Simulation summary

Task: estimate the r2SCANh result for K2HCl (P4/mmm) (remark: doubtful: it includes the strain energy of another functional's geometry).
Answer: energy of mixing from KCl and KH in the Fm-3m structure 33.74 meV/atom